DFT results

HN(CH3)2 adsorbed on the (100) facet of RuAl with Al as the terminating layer was studied in rev-vdW-DF2, where its minimum bond length from adsorbed-species nitrogen to surface aluminum equals 2.14 Å and its internal C-N bond length of the adsorbate equals 1.48 Å.